DFT results

With DD-PBE0 on HSE06 geometries, we obtain for vanadium replacing indium in bixbyite In2O3 (charge 0, spin 1, on the In site with 6 O at a mean 2.19 Å, about C2 symmetry, nucleus: In with 6 O at 2.12 to 2.25 Å, 3.82 Å from the atom with the most spin, mean of 2 alike) a ¹¹⁵In nuclear quadrupole coupling constant of -109 MHz and a spin density integrated over the atom's Voronoi cell of 0.000 electrons.
With PBEsol on HSE06 geometries, we obtain for a vacancy of O in InGaZnO4 (P2/m) (Ga and Zn ordered in rows, charge +1, spin 1/2, on the O site with 3 In and 1 Zn at a mean 2.12 Å, about Cs symmetry, nucleus: In with 5 O at 2.12 to 2.20 Å, with the most spin) (remark: this charge is never the stable one) a ¹¹⁵In nuclear quadrupole coupling constant of 175 MHz and a spin density integrated over the atom's Voronoi cell of 0.115 electrons.